- Al3 O12 Sc3 W1 in R3: GW (G0W0 from r²SCAN) theoretical direct gap E_g,dir 5.494 eV
- stibnite antimony trisulfide in Pnma, (100) in-plane biaxial strain of +1.5%: r²SCAN+D3(BJ) theoretical direct gap E_g,dir 1.559 eV; vs measured: unstrained Sb2S3 (Pnma): smallest direct gap = 1.72 eV (single crystal, optical absorption)